Simulation summary

DFT-r2SCAN run on tetragonal Ba₂CuO₂F₂ [I4/mmm] finished: mass density = 6.06 g/cm^3, ΔE vs. competing phases = 7 meV/atom, cohesive energy (E_coh) = 5.05 eV/atom
DFT-r2SCAN run on orthorhombic NiPtSi [Pnma], spin polarization neglected finished: mass density = 12.39 g/cm^3, cohesive energy (E_coh) = 5.63 eV/atom, D(EF) = 0.16 per eV per atom
DFT-r2SCAN run on tetragonal ThIr₂B₂ [I4/mmm] finished: mass density = 14.18 g/cm^3, ΔE vs. competing phases = 67 meV/atom, cohesive energy (E_coh) = 7.26 eV/atom, D(EF) = 0.31 per eV per atom
DFT-r2SCAN run on cubic Pt₆Cu₂B [Fm3̄m] finished: mass density = 17.17 g/cm^3, cohesive energy (E_coh) = 5.50 eV/atom, D(EF) = 0.78 per eV per atom
DFT-PBE run on orthorhombic Pb₃IF₅ [Cmcm] finished: mass density = 7.49 g/cm^3, ΔE vs. competing phases = 50 meV/atom, cohesive energy (E_coh) = 3.81 eV/atom
DFT-r2SCAN run on tetragonal Li₂BeTiO₄ [I4̄] finished: mass density = 2.88 g/cm^3, cohesive energy (E_coh) = 5.69 eV/atom
DFT-PBEsol run on monoclinic RbTlS [C2/m] finished: mass density = 5.19 g/cm^3
r2SCAN+D4 run on GeS2Br6F6 [P-1] finished: mass density = 3.27 g/cm^3
DFT-r2SCAN run on rhombohedral Sc₁₀Mn₃Co₈Ga₃ [R3̄m] finished: mass density = 5.78 g/cm^3, ΔE vs. competing phases = 182 meV/atom, cohesive energy (E_coh) = 4.22 eV/atom, D(EF) = 0.44 per eV per atom
r2SCAN+rVV10 run on rhombohedral YSc₆NCl₁₂ [R3̄] finished: mass density = 3.11 g/cm^3, cohesive energy (E_coh) = 4.83 eV/atom
DFT-r2SCAN run on tetragonal Mn₃Co₆Sn₂As [I4/mmm] finished: mass density = 9.07 g/cm^3, ΔE vs. competing phases = 11 meV/atom, cohesive energy (E_coh) = 4.11 eV/atom, D(EF) = 0.29 per eV per atom
r2SCAN+rVV10 run on tetragonal CuGaSnSe₄ [I4̄] finished: mass density = 5.45 g/cm^3, ΔE vs. competing phases = 13 meV/atom, cohesive energy (E_coh) = 3.56 eV/atom; vs experimental value: CuGaSnSe4 (tetragonal): density = 5.49 g/cm³ (directly measured)
r2SCAN+rVV10 run on orthorhombic LuBiO₂Cl₂ [Pmma] finished: mass density = 7.81 g/cm^3, cohesive energy (E_coh) = 5.01 eV/atom
DFT-r2SCAN run on orthorhombic NaCuS [Cmcm] finished: mass density = 3.38 g/cm^3, cohesive energy (E_coh) = 3.39 eV/atom
r2SCAN+rVV10 run on K4Nb2S11 [C2] finished: mass density = 2.55 g/cm^3, ΔE vs. competing phases = 55 meV/atom, cohesive energy (E_coh) = 4.03 eV/atom
DFT-r2SCAN run on TlScMo2O8 [P-3m1] finished: mass density = 4.35 g/cm^3, ΔE vs. competing phases = 7 meV/atom, cohesive energy (E_coh) = 5.73 eV/atom